Computed values

Hf5CN4 (R-3m, No. 166), Ga at infinite dilution by r2SCAN meta-GGA -> E_sol(Ga_Hf) 2.07 eV, enthalpy of solution of Ga substituting for Hf at the solubility limit 2.07 eV, ΔV per Ga-for-Hf substitution -2.2 Å3